| Formula | Symmetry | Functional | Magnetization M [μ_B/atom] | measured |
|---|---|---|---|---|
| V2AuAgO4 | No. 40 | r2SCAN | 0.0 | - |
| antiperovskite Mn3GaC | Pm-3m | PBEsol | 0.8 | saturation moment per atom = 0.852 μB (cubic perovskite, ferromagnetic cubic phase) |